Simulation summary

Crystal	Symmetry	System	Functional	Remark	Isotropic ²⁷Al HFCC [MHz]	Axial part b of the aluminum-27 hyperfine interaction (A∥ = A_iso + 2b) [MHz]
AlN	-	pair made of Ca incorporated on the Al sublattice and Y incorporated on the Al sublattice, charge +1, spin 1, about Cs symmetry, nucleus: Al with 4 N at 1.86 to 1.90 Å, 1.9 Å from the atom with the most spin, mean of 2 alike	PBEsol on HSE06 geometries	the isotropic part lacks core polarization	-9.17	0.26
alpha-Al2O3	R-3c, No. 167	pair made of Y incorporated on the Al sublattice and Y incorporated on the Al sublattice, charge +1, spin 1/2, about C1 symmetry, nucleus: Al with 6 O at 1.85 to 1.97 Å, 1.88 Å from the atom with the most spin	HSE	the isotropic part lacks core polarization	-14.6	0.81